We ran PBE on the (11-20) surface of TiMoN2 (P-6m2) (7.1 Å film) and found that its work function is 3.69 eV.